Computed values

At the GGA-PBEsol level, a sheet of In5GaSe6 (remark: doubtful) shows an electron affinity of 4.4 eV.

At the r²SCAN level, a sheet of PtZrTiS6 shows an electron affinity of 5.3 eV.

According to LAK, a sheet of Bi5SbS9 (isotropic in-plane strain of +2%) has an electron affinity of 5.3 eV.

According to GGA-PBEsol, a sheet of MgSn3O4 (remark: doubtful) has an electron affinity of 2.8 eV.

According to r²SCAN, a sheet of W2S3Se (remark: doubtful) has an electron affinity of 3.5 eV.

According to HSE06@PBE, a sheet of BiInSe3 (uniaxially strained in-plane by +3.6%, normal to a shortest lattice vector) has an electron affinity of 4.9 eV.

According to GGA-PBE, a sheet of Bi3SbTe6 has an electron affinity of 4.3 eV.

According to GGA-PBEsol, a sheet of HfZrO3Te (uniaxial strain εxx = +1%, x ∥ shortest lattice vector) (remark: doubtful) has an electron affinity of 4.2 eV.

At the HSE06 level, a sheet of Ga2SeS (remark: doubtful) shows an electron affinity of 3.3 eV.

At the HSE06@PBE level, a sheet of InI shows an electron affinity of 2.6 eV.

According to LDA, a sheet of TiPt2S2Se4 (uniaxial strain εxx = +2%, x ∥ shortest lattice vector) (remark: doubtful) has an electron affinity of 5.2 eV.

At the r²SCAN level, a sheet of Al2SeS shows an electron affinity of 3.8 eV.

According to GGA-PBEsol, a sheet of Sn2SSe3 (remark: doubtful: the cells may differ in a second way, such as a distortion that only some of them made, so their differences needn't come from the stated change) has an electron affinity of 5.3 eV.

According to LDA, a sheet of lead(II) oxide (PbO) has an electron affinity of 2.8 eV.

At the optB88-vdW level, a sheet of PbSe (+1.2% biaxial strain in its plane) shows an electron affinity of 3.4 eV.

According to GGA-PBEsol, a sheet of gallium selenide (GaSe) has an electron affinity of 3.8 eV.

According to HSE06, a sheet of ZnSnS2 (remark: doubtful) has an electron affinity of 4.2 eV.

At the GGA-PBE level, a sheet of InTe shows an electron affinity of 4.1 eV.

At the GGA-PBE level, a sheet of SnAsSe3 shows an electron affinity of 4.4 eV.

At the HSE06 level, a sheet of GeSnSe4 (in the unit cell of ZrSnSe4) shows an electron affinity of 5.6 eV.

According to LDA, a sheet of hafnium diselenide (HfSe2) has an electron affinity of 5.2 eV.

According to HSE06@PBE, a sheet of Sb2O2ClBr (uniaxially strained in-plane by +4.8%, normal to a shortest lattice vector) has an electron affinity of 4.4 eV.

According to r²SCAN, a sheet of rubidium fluoride (RbF) has an electron affinity of 0.4 eV.

At the GGA-PBE level, a sheet of BiSbS3 (+3% biaxial strain in its plane) (remark: doubtful) shows an electron affinity of 5.7 eV.

According to HSE06@PBE, a sheet of CdI2 has an electron affinity of 3.6 eV.

At the r²SCAN level, a sheet of cadmium chloride (CdCl2) (isotropic in-plane strain of +1%) shows an electron affinity of 3.8 eV.

According to PBE+D4, a sheet of Ga3Se2S has an electron affinity of 4.0 eV.

At the HSE06@PBE level, a sheet of GaTe shows an electron affinity of 3.5 eV.

According to LAK, a sheet of PTeAsSe2 (remark: doubtful) has an electron affinity of 4.5 eV.

At the GGA-PBEsol level, a sheet of ZrTi2SnS8 shows an electron affinity of 5.8 eV.

At the GGA-PBE level, a sheet of molybdenum diselenide (MoSe2) (isotropic in-plane strain of -3%) shows an electron affinity of 3.7 eV.

At the GGA-PBE level, a sheet of WMoS4 (+1% uniaxial strain in its plane, at right angles to a shortest lattice vector) shows an electron affinity of 4.2 eV.